Calculated properties

[r²SCAN-D4/SMD//B3LYP-D4] aqueous silicon–hydrogen bond oxidation in the Si(SiH3)F2–H cluster model of Si with peracetic acid as the oxidizing agent, stepwise oxidative pathway, 1 M etchant, 3 added explicit waters (remark: this method missed its lab check): Gibbs energy of activation at 25 °C taken as the largest increase from the reactants or any preceding minimum = 22.6 kJ/mol, log10 of the Eyring rate constant per bond (s⁻¹) at 25 °C and 1 M etchant = 8.8
[harmonic transition-state theory on RPBE//rev-vdW-DF2] MoF5* dissociation into MoF4* and F* on the Si-terminated (112) surface of tetragonal MoSi2 with 7.3 preadsorbed H atoms per nm², simulation cell of 1.24 nm² in the surface plane (remark: the surface itself rearranges; the layer rearranges into a higher form than its reference, and a lower one may exist; no saddle, as the path falls straight to the products; may be too fast, as any rise to the separated fragments isn't counted; further bonds break past the saddle): log₁₀ of the forward rate constant k_f (s⁻¹) at 200 °C = 9.5, log₁₀ of the forward rate constant k_f (s⁻¹) at 300 °C = 10.0, log₁₀ of the forward rate constant k_f (s⁻¹) at 400 °C = 10.3
[r²SCAN] amorphous In-Ga-Zn oxide (In:Ga:Zn = 2:1:1), Ga atom (bonded to 4 O at 1.80 to 1.91 Å), defect-free, quenched sample 3 (remark: such values missed their lab check; a learned potential made the glass): ⁷¹Ga C_Q = 21.5 MHz, η (EFG) = 0.63
[GGA-PBEsol] Lu-doped tetragonal (P42/nmc) HfO2 with Lu on 6.25% of cation sites and compensating vacancies on 1.56% of O sites, zero external stress, random alloy modelled by one Hf30Lu2O63 SQS (remark: not checked against measurements): calculated bandgap (counting any defect levels) = 4.25 eV
[transition-state theory with Eckart tunneling on ωB97M-V//ωB97X-D3(BJ)] the gas-phase abstraction TaF5 + CH3 → TaF4 + CH3F (remark: not checked against measurements; strong spin-orbit coupling is left out): log10 of the high-pressure-limit rate constant (cm³ molecule⁻¹ s⁻¹) at 100 °C = -33.0, log10 of the high-pressure-limit rate constant (cm³ molecule⁻¹ s⁻¹) at 200 °C = -28.6, log10 of the high-pressure-limit rate constant (cm³ molecule⁻¹ s⁻¹) at 300 °C = -25.7, log10 of the high-pressure-limit rate constant (cm³ molecule⁻¹ s⁻¹) at 400 °C = -23.6
[HSE06-D3//r²SCAN+rVV10] Si(OH)(OtBu)3 adsorbed on α-cristobalite SiO2(101) with 4.9 single silanols per nm², molecular adsorption, coverage 0.61 nm⁻² (remark: the same calculation in r2SCAN+rVV10 missed its lab check): adsorption energy (negative if bound) = -1.59 eV
[r²SCAN+rVV10] wurtzite-phase Al0.75Sc0.25N (0001) layer between two grounded B-terminated TiB2 (0001) contacts, single-domain ordered alloy film of 8 cation planes, less abundant cation in zigzag chains, atomically sharp contacts to AlB2-type TiB2 strained to the film (remark: not checked against measurements): minimum principal strain of the electrode matched to the film (tensile positive) = 6.1 %, maximum in-plane principal strain applied to the electrode to match the film (positive for tension) = 6.8 %
[ωB97M-V//ωB97X-D3(BJ)] gaseous NiH⁺, triplet, cation of: nickel monohydride (remark: the singlet is spin-contaminated, so the true gap may differ much): triplet-to-singlet electronic energy change = 0.46 eV
[ωB97X-D3(BJ)] gaseous GaF(NH2)⁻, singlet, anion of: amidofluorogallium: ZPE = 0.685 eV, harmonic frequency of the softest vibrational mode = 189 cm-1, highest vibrational frequency in the harmonic approximation = 3641 cm-1
[HSE06 (relaxed in HSE06)] O-vacancy defect in an a-Ga-Zn-O film composition of Ga:Zn = 1:2 (atomic), 156-atom supercell, sample 3, E_F at the CBM, referenced to ½O2 (remark: a learned potential made the glass; not checked against measurements; corrected for the glass's own relaxation): formation plus migration energy for long-range diffusion, from the lowest-energy site, charge state +2 = 4.67 eV
[RPBE ΔSCF on r²SCAN+rVV10 geometries] W(110) (clean surface), N atom (bonded to 4 W of the surface) of reacted NO (split into N (on W) and O (on W)), adsorbate coverage of 0.88 per nm² (remark: not checked against measurements; other products may be lower): N 1s chemical shift from nitrogen bonded to 3 H in the free NH3 molecule, vacuum-referenced by adding the adsorbate-free surface's work function = -4.10 eV
[HSE06 on r²SCAN geometries] InGaZnO4 (amorphous, quench rate = 270 K/ps), Zn atom (bonded to 4 O at 1.94 to 2.08 Å), melt-quench model no. 1, without defects (remark: such values missed their lab check; a learned potential made the glass): ⁶⁷Zn C_Q = 18.1 MHz
[DD-PBE0] chlorine incorporated in place of oxygen in an amorphous oxide of In, Ga and Zn in the atomic ratio 1:1:4, site average (remark: a learned potential made the glass; not checked against measurements; the sites that gave a value needn't be typical): reaction energy E_r for occupying the vacant O site from ½Cl2 (charge state going from 0 to +1, electron chemical potential at the CBM, negative if downhill) = -1.48 eV, reaction energy E_r for occupying the vacant O site from ½Cl2 (charge state going from +2 to +1, electron chemical potential at the CBM, negative if downhill) = -2.66 eV
[r²SCAN on r²SCAN+rVV10 geometries] bare (100) face of TiN, surface Ti atom (bonded to 5 N; 0.2 Å below the surface's top heavy atom; one of 13 alike): Bader charge on Ti in the ground state = 1.81 e, Bader charge of Ti with the core hole (hole charge included) = 1.44 e
[GGA-PBEsol] polar orthorhombic (Pca21) HfO2, (011) film at +2% biaxial strain, lowest unconstrained path found for polarization reversal in 32 formula units (remark: not checked against measurements): barrier height for polarization switching = 25.8 meV per formula unit
[PBEsol on rescaled r²SCAN geometries] cubic ScAl (No. 221), bound O–vacancy pair, with the vacancy on the Al site,, O coordination: 1 Al + 4 Sc (remark: not checked against measurements): binding energy of interstitial oxygen to the vacancy excluding ZPE (positive for attraction) = 0.58 eV, trapping energy of interstitial oxygen at the vacancy (positive if trapping is favourable, including r2SCAN zero-point energy) = 0.58 eV
[RPBE//r²SCAN+rVV10] initially bare bixbyite Y2O3(111), after adsorbing 3.1 HCl per nm², 1.94 nm² cell (remark: a rebuilt layer, which a real surface needn't reach): modification-induced vacuum level shift, measured against the potential deep inside the slab = 0.26 eV
[RPBE//r²SCAN+rVV10] ScF3(100) at its fivefold site, reaction Sc* + 3 F* + 2 SiCl4(g) → Sc vacancy + ScFCl2(g) + 2 SiFCl3(g) at a top Sc atom (originally bonded to 5 F), 1.62 nm² cell (remark: r2SCAN+rVV10 missed its lab check on which materials etch; the vacancy's form may be peculiar to r2SCAN+rVV10): net reaction energy per atom removed = 4.02 eV
[r²SCAN] amorphous indium gallium zinc oxide with an atomic ratio of In:Ga:Zn = 4:1:1, In atom (bonded to 5 O; to 4 O without the defect; 3.41 Å from the defect) at interstitial H (charge -1; as a hydroxyl; nearest metals Zn at 2.5 Å, In at 2.8 Å, In at 2.8 Å, Ga at 3.0 Å and Ga at 3.1 Å) (remark: not checked against measurements; a learned potential made the glass; it may ionize in a larger cell; metals trap two of the electrons, and in HSE06 such forms are almost never as stable as charge +1; without the cell's charged background, about 0.2 eV higher per unit of positive charge; with the core hole its sign may differ): initial-state In 1s binding energy relative to the average for indium in the defect-free film = -0.04 eV, In 1s binding energy shift without final-state effects, relative to the same atom in the absence of the defect = 0.00 eV
[ωB97M-V/C-PCM//B3LYP-D4] F⁻-induced Si-O bond rupture with NH4⁺ present in the SiF3-OSiH3 cluster model of SiO2 in aqueous media, extra explicit H2O: 3, etchant: 1 mol/L, preassociated, mechanism: associative (remark: this method missed its lab check): Gibbs free energy of the reactant complex relative to the separated reactants at 25 °C = 35.1 kJ/mol, Gibbs free energy of the first intermediate (adduct) relative to the separated reactants at 25 °C = -24.6 kJ/mol, ΔG‡(TS2) with respect to the separated reactants for Si–O bond formation at 25 °C = -11.3 kJ/mol, Gibbs free energy change from the separated reactants to the second intermediate, an adduct, at 25 °C = -23.5 kJ/mol, ΔG(separated reactants → TS3) at 25 °C with 3 H transfers in TS3 = 14.4 kJ/mol, ΔG(separated reactants → adduct IM3) at 25 °C = -4.5 kJ/mol
[LDA on r²SCAN+rVV10 geometries] a free-standing (100) film of 2 cation layers cut from polar orthorhombic (Pca21) ZrO2, polar axis c, with 2 H2O taken up on each face per 26 Å² cell (remark: the same calculation in r2SCAN+rVV10 missed its lab check; rough, as the bare film leaves this phase): mean H2O uptake energy per molecule, relative to the adsorbate-free film (negative if downhill) = -1.629 eV
[GGA-PBEsol] aluminium nitride, C at the Al position (C(Al)), neutral, off-center C, 1 unpaired electron: closest C···N contact distance among N atoms adjacent to C or to its site before relaxation = 1.47 Å, radial force constant for the shortest C–N contact (counting N atoms neighbouring C or its unrelaxed site) = 12.5 eV/Å², interatomic distance from C to each of its 2nd to 3rd nearest N among the neighbours of C and of its original site = 1.48 Å, longitudinal force constant between C and each of the 2nd to 3rd nearest N atoms neighboring it or its starting site = 11.8 eV/Å², distance r(C–N) to the 4th nearest N (counting atoms neighbouring C or its site before relaxation) = 2.72 Å, C–N stretching force constant for the 4th nearest N among the neighbors of C and of its initial site = -0.1 eV/Å²
[PBE0-D3(BJ)//ωB97X-D3(BJ)] gas-phase dissociative electron attachment e⁻ + Hf(OEt)2 → Hf(OEt) + OEt⁻ (remark: not checked against measurements): thermodynamic threshold energy at 0 K = 3.51 eV
[r²SCAN+rVV10] polar Pca2_1 Hf0.5Zr0.5O2(001) slab between the (110) faces of two tungsten electrodes shorted together, 8-cation-layer monodomain film, cation-ordered, sharp interfaces, bcc W electrodes strained to the film lattice, 1/2 excess N per terminal cation at the top interface, P referenced to cubic fluorite and directed toward the top electrode (remark: not checked against measurements): zero-field out-of-plane polarisation of the structure at the film centre, referenced to the cubic fluorite phase = 58.0 μC/cm², electric displacement at the centre of the film = 58.6 μC/cm², out-of-plane strain at the film centre with respect to bulk constrained to the same in-plane lattice = -0.2 %, mean out-of-plane polar cation–anion off-centring in the bulk material = 0.29 Å